When In1 Nb3 O9 (P2₁/m) is calculated with r2SCAN+rVV10, the formation energy is -2.70 eV/atom.